First-principles data

Compound  Symmetry  measured  Method  Remark  Formation energy [eV per atom]
monoclinic C₂₀H₁₂I₂N₄O₄  No. 9  -  rVV10  -  -0.18
cubic USb (uranium antimonide)  No. 221  USb (Fm-3m): formation enthalpy -139 kJ/mol (298.15 K, direct reaction calorimetry)  r²SCAN  -  -0.57
trigonal Cd₂Hg₄Se₃Te₃  No. 156  -  PET-OMat-S (machine-learned potential)  -  -0.28
tetragonal KAlTe₂  No. 84  -  PBEsol+D3  doubtful: it includes the strain energy of another functional's geometry  -0.65
rhombohedral ZnGeO₃ (zinc metagermanate)  No. 148  -  r²SCAN  -  -1.70
trigonal ordered W₀.₅Mo₀.₅Se₀.₇₅Te₁.₂₅  No. 156  -  rev-vdW-DF2  -  -0.30
tetragonal AgCu₂AsSe₄  No. 111  -  GGA-PBEsol  -  0.01
cubic Rb₃VTe₄  No. 217  -  GGA-PBEsol  -  -0.67
tetragonal ZrSi₅N₈  No. 82  -  DFT-LDA  -  -1.28
monoclinic Cs₂AsGeH  No. 11  -  r2SCAN+rVV10  -  -0.42
rhombohedral In₂Al₅As₄P₃  No. 160  -  HSE  doubtful: it includes the strain energy of another functional's geometry  -0.55
monoclinic GeSSe  No. 3  -  SOGGA  doubtful: it includes the strain energy of another functional's geometry  -0.22
monoclinic ordered RuGe₀.₄Si₀.₆  No. 10  -  WC  doubtful: it includes the strain energy of another functional's geometry  -0.51
PN2Br5  P1  -  r2SCAN+D3(BJ)  -  -0.41
trigonal TaMoCo  No. 156  -  mBEEF  doubtful: it includes the strain energy of another functional's geometry  0.27
monoclinic SnCd₇Se₄Te₄  No. 6  -  rev-vdW-DF2  -  -0.39
tetragonal CoRu₂Cu  No. 123  -  WC  doubtful: it includes the strain energy of another functional's geometry  0.26
cubic RhCo₃C  No. 221  -  GGA-PBEsol  -  0.21
ScInS2  P-3m1  -  RPA@r2SCAN  -  -1.55
hexagonal HfIrSn  No. 189  -  DFT-LDA  doubtful: it includes the strain energy of another functional's geometry  -0.73
Pb4HgTe5  I4/mmm  -  TM  doubtful: it includes the strain energy of another functional's geometry  -0.28
C21H12OS2  P2/c  -  PBEsol+D3(BJ)  doubtful: it includes the strain energy of another functional's geometry  0.03
tetragonal Pd₇Al  No. 139  -  OFR2  doubtful: it includes the strain energy of another functional's geometry  -0.32
Ir2TiGa  Fm-3m  -  RPA@r2SCAN  doubtful: it includes the strain energy of another functional's geometry  -0.71